Calculated properties

1. PbTiGeO₆ in #149: HSE06 computed direct gap Eg^dir 2.64 eV
2. ZnCr2O7 in C2/c: r²SCAN+U formation enthalpy -1.60 eV/atom
3. intermetallic CsAu₄Sn₃ in #123: PBE theoretical density 9.55 g/cc, energy relative to the most stable decomposition products 92 meV per atom, energy of cohesion 2.97 eV/atom, electronic DOS g(EF) 0.43 per eV per atom
4. InSe: monolayer InSe with 2 O and 1 H added, and 1 In and 1 Se removed, structure 45695a: our DFT code (PBEsol) energy change from the start -2.84 eV
5. strontium magnesium hydride (Sr₂MgH₆) in #164: r2SCAN magnetization M 0.00 Bohr magnetons per atom
6. L12 Pt₃Sn in #221, (111) slab: r2SCAN work function φ 5.20 eV
7. Ag₂Si₂O₅ in #7: r2SCAN magnetization M 0.00 Bohr magnetons per atom
8. tantalum(V) oxide in #141: PBEsol theoretical density 7.61 g/cc; vs measured: Ta2O5 (phase not stated): density = 8.2 g/cm³ (printed as specific gravity)
9. Cd2Br3 in P-3m1: r2SCAN ion-clamped dielectric constant (r²SCAN) 4.17
10. CdTe doped with phosphorus (10^17 cm⁻³) and sulfur (10^17.5 cm⁻³) at a growth temperature of 900 °C and an anion share of 0.1: VASP (PBEsol) (remark: in holes, at the solubility limit) log10 doping limit (cm⁻³) 19.65
11. H|Ge1Si1Ge3|H at +1% strain with 15×10¹² electrons per cm²: VASP (PBE, rigid bands) electric-field-induced band gap shift -113 meV
12. GaP, doped with 10^17 cm⁻³ Be, grown at 1000 °C with anion share 0.3: HSE (33% exact exchange) defect energies in mass action (remark: an upper limit) log₁₀ of the charge carried by compensating defects in e per cm³ 12